Calculated properties

monoclinic HfO2, (Si_Hf–Nb_Hf) defect complex, overall spin moment 1 μB when the defect charge is 0, 2 μB when it is -1, metastable arrangement when it is -1 by DFT-r2SCAN (remark: the host also self-traps holes; such energies were too low in their lab check) -> vertical transition energy for radiative hole capture, initial charge state -1 3.43 eV
wurtzite ZnO, (V_O–Si_Zn) defect complex, total magnetization (μB): 1 for q = +3, 0 for q = +2 by HISS (remark: one charge is never the lowest (negative U); the pair isn't bound at some charges; such values missed their lab check) -> vertical emission energy for radiative electron capture at charge state +3 0.53 eV, vertical optical ionization energy, electron to the conduction band, initial charge state +2 2.84 eV, vertical transition energy for radiative hole capture, initial charge state +2 0.62 eV, vertical excitation energy from the VBM to the defect level, initial charge state +3 2.93 eV
α-Al2O3 (R-3c), N on O's site next to a vacancy of O, net spin 1 μB at charge 0 and 0 μB at charge -1 by DD-r2SCAN (remark: such values missed their lab check) -> vertical emission energy for radiative electron capture at charge state 0 2.61 eV, vertical optical ionization energy, electron to the conduction band, initial charge state -1 5.97 eV, vertical transition energy for radiative hole capture, initial charge state -1 4.18 eV, vertical excitation energy from the VBM to the defect level, initial charge state 0 7.54 eV
bixbyite In2O3 (Ia-3, no. 206), (V_O–Sn_In) defect complex, In site, CN = 6 (O), d_avg = 2.19 Å, M = 1 μB (q = +2), 0 μB (q = +1) by DD-r2SCAN (remark: one charge is never the lowest (negative U); the pair isn't bound at some charges; the host also self-traps holes; such values missed their lab check) -> vertical transition energy for radiative hole capture, initial charge state +1 1.66 eV
ordered Hf0.5Zr0.5O2 (Pc, no. 7), (H_i–Al_Zr) defect complex, overall spin moment 1 μB when the defect charge is -1, 0 μB when it is -2, metastable arrangement when it is -1 by HISS (remark: one charge is never the lowest (negative U); such values missed their lab check) -> vertical emission energy for radiative electron capture at charge state -1 0.86 eV, vertical optical ionization energy, electron to the conduction band, initial charge state -2 5.53 eV
4H-SiC, (V_C–Al_Si) defect complex, at the hexagonal C site and the quasi-cubic Si site, total magnetic moment 0 μB (charge +1) and 1 μB (charge 0), metastable state of charge +1 by DFT-HSE06 (remark: such energies were too low in their lab check) -> vertical emission energy for radiative electron capture at charge state +1 0.77 eV, vertical optical ionization energy, electron to the conduction band, initial charge state 0 1.67 eV, vertical transition energy for radiative hole capture, initial charge state 0 1.47 eV, vertical excitation energy from the VBM to the defect level, initial charge state +1 2.37 eV
β-Si3N4 (P63/m, no. 176), (O_i–O_i) defect complex, overall spin moment 0 μB when the defect charge is 0, 1 μB when it is -1, metastable arrangement when it is 0 by HISS (remark: such values missed their lab check) -> vertical emission energy for radiative electron capture at charge state 0 3.30 eV, vertical optical ionization energy, electron to the conduction band, initial charge state -1 5.90 eV, vertical transition energy for radiative hole capture, initial charge state -1 0.72 eV, vertical excitation energy from the VBM to the defect level, initial charge state 0 3.32 eV
diamond cubic Si (Fd-3m, no. 227), (Al_Si–Al_Si) defect complex, total magnetization (μB): 0 for q = 0, 1 for q = -1 by DFT-r2SCAN (remark: such energies were too low in their lab check) -> vertical emission energy for radiative electron capture at charge state 0 0.36 eV, vertical optical ionization energy, electron to the conduction band, initial charge state -1 0.64 eV, vertical transition energy for radiative hole capture, initial charge state -1 0.14 eV, vertical excitation energy from the VBM to the defect level, initial charge state 0 0.41 eV
cubic BAs (F-43m), Cu substituting for B, net spin 1 μB at charge -1 and 0 μB at charge -2 by DD-r2SCAN (remark: such values missed their lab check) -> vertical emission energy for radiative electron capture at charge state -1 0.76 eV, vertical optical ionization energy, electron to the conduction band, initial charge state -2 0.97 eV, vertical transition energy for radiative hole capture, initial charge state -2 0.91 eV, vertical excitation energy from the VBM to the defect level, initial charge state -1 1.12 eV
low quartz (SiO2), (Sn_Si–Al_Si) defect complex, total magnetization (μB): 1 for q = 0, 0 for q = -1 by HISS (remark: the pair isn't bound at some charges; such values missed their lab check) -> vertical emission energy for radiative electron capture at charge state 0 5.28 eV, vertical optical ionization energy, electron to the conduction band, initial charge state -1 8.15 eV, vertical transition energy for radiative hole capture, initial charge state -1 0.82 eV, vertical excitation energy from the VBM to the defect level, initial charge state 0 3.69 eV
periclase (MgO), Nb_Mg center, total magnetization (μB): 0 for q = +3, 1 for q = +2 by DFT-HSE06 (remark: such energies were too low in their lab check) -> vertical emission energy for radiative electron capture at charge state +3 2.62 eV, vertical optical ionization energy, electron to the conduction band, initial charge state +2 5.14 eV, vertical transition energy for radiative hole capture, initial charge state +2 1.40 eV, vertical excitation energy from the VBM to the defect level, initial charge state +3 3.92 eV
baddeleyite (ZrO2), Tc_Zr center, total magnetization (μB): 2 for q = +1, 3 for q = 0 by HISS (remark: such values missed their lab check) -> vertical emission energy for radiative electron capture at charge state +1 2.27 eV, vertical optical ionization energy, electron to the conduction band, initial charge state 0 5.39 eV